Simulation summary

Within revPBE+D3(BJ), neutral V_B in orthorhombic InBAl2Sb4 (space group Pmm2, No. 25) (32-atom simulation cell, with respect to the elemental phases) (remark: doubtful: it includes the strain energy of another functional's geometry) is found to have an energy of formation of -0.14 eV.
Within DFT-LDA, neutral V_O (site 2 of 4) in monoclinic ordered Sn0.5Si0.5O2 (space group Pc, No. 7) (24-atom simulation cell, with respect to the elemental phases) (remark: doubtful: it includes the strain energy of another functional's geometry) is found to have an energy of formation of 5.21 eV.
Neutral v_V in cubic VGe3 (space group Pm-3n, No. 223) (in the germanium-rich limit, using a cell of 32 atoms) was studied in PET-OMat-S (machine-learned potential), where its energy of formation equals 1.48 eV.
Within GGA-PBEsol, neutral Li_i in trigonal Ti2Si3C5 (space group P3m1, No. 156) (30-atom simulation cell, with respect to the elemental phases) (remark: doubtful: it includes the strain energy of another functional's geometry) is found to have an energy of formation of 0.55 eV.
Within GGA-PBEsol, neutral As_Mn in tetragonal LiMnAs (space group P4/nmm, No. 129) (24-atom simulation cell, with respect to the elemental phases) is found to have an energy of formation of 1.66 eV.
Within PET-OMat-S+D3(BJ) (machine-learned potential), a neutral S-on-Mo antisite in WMoSSe3 (space group P3m1) (24-atom cell, from the pure elements) is found to have an energy of formation of 5.29 eV.
A neutral Pb-on-S antisite (next to 3 Pb) in Pb6Zn2S3Se5 (space group Pm) (32-atom cell, from the pure elements) was studied in GGA-PBEsol, where its energy of formation equals 3.12 eV.
Neutral Be_i in rhombohedral CsBe2BO3F2 (space group R32, No. 155) (36-atom simulation cell, with respect to the elemental phases) was studied in GGA-PBEsol, where its energy of formation equals 3.30 eV.
Neutral V_Si (site 3 of 4) in monoclinic ordered Si0.5Ge0.5 (space group Pm, No. 6) (in the germanium-rich limit, using a cell of 32 atoms) was studied in optB88-vdW (remark: doubtful: it includes the strain energy of another functional's geometry), where its energy of formation equals 1.80 eV.
Within GGA-PBEsol, neutral V_Ti in rhombohedral TiNiSi4 (space group R-3m, No. 166) (24-atom simulation cell, with respect to the elemental phases) is found to have an energy of formation of 2.70 eV.
A neutral Ir-on-Al antisite in Ir3Al (space group Pm-3m) (32-atom cell, Ir-rich) was studied in PET-MAD-S 1.6 (machine-learned potential), where its energy of formation equals -0.47 eV.
Neutral V_Hf in cubic ordered Hf0.75Zr0.25N (space group Pm-3m, No. 221) (32-atom simulation cell, with respect to the elemental phases) was studied in r2SCAN meta-GGA (remark: doubtful), where its energy of formation equals 1.80 eV.